Within r2SCAN with semicore states, an O atom (bonded to 2 In, 1 Ga and 1 Zn at 1.89 to 2.21 Å) in amorphous InGaZnO4 (cooled at 270 K/ps) (defect-free, quenched sample 8) (remark: such values missed their lab check; a learned potential made the glass) is found to have an oxygen-17 quadrupolar coupling C_Q of 2.82 MHz.
Within r²SCAN, an H atom (neighbours Zn at 1.64 Å (which has 3 O), Zn at 1.73 Å (3 O); nearest O at 2.80 and 2.86 Å) at an O vacancy holding one H (charge +1; as H on metal; the missing O was bonded to 4 Zn; nearest metals Zn at 2.1 Å, Zn at 2.3 Å, Zn at 2.4 Å, Zn at 2.6 Å and Zn at 3.3 Å) in In-Ga-Zn oxide (amorphous, 1:1:4 metal atomic ratio) (remark: such values missed their lab check, which had only other elements; a learned potential made the glass; includes a lasting rearrangement of the glass) is found to have a ²H quadrupole coupling C_Q (eQV_zz/h) of 0.056 MHz and an asymmetry parameter of the nuclear quadrupole interaction of 0.49.